Calculations on the (101̄0) surface of hexagonal tantalum(III) nitride (#194) (10.0 Å film) with PBEsol yield a work function of 4.41 eV. In the lab, TaN (phase not stated) shows a work function of 4.3 eV (film, approximate, gate metal).

With PBEsol, we obtain for an atomically thin sheet of yttrium monochloride a work function of 4.73 eV.

Calculations on the (001) surface of Ag (Fm-3m) (10.1 Å film) with PBE yield a work function of 4.27 eV. In the lab, it shows a work function of 4.64 eV (fcc, single crystal, (001) face).

With optB86b-vdW, we obtain for the (100) surface of TiNiGeV (Pmn21) (6.3 Å film) a work function of 4.56 eV.

Calculations on the (112̄0) surface of CSnZr₂ MAX phase (5.0 Å film) with r2SCAN yield a work function of 3.24 eV.

Calculations on the (010) surface of monoclinic PdSSe (#14) (11.4 Å film) with PBEsol yield a work function of 4.77 eV.

Calculations on the (111) surface of NiSi2 (Fm-3m) (15.6 Å film) with PBE yield a work function of 4.51 eV. When NiSi2 (Fm-3m) is measured, the work function is 5.03 eV.

With LDA, we obtain for the (112̄0) surface of trigonal AuPdSn₂ (#164) (8.4 Å film) a work function of 4.77 eV.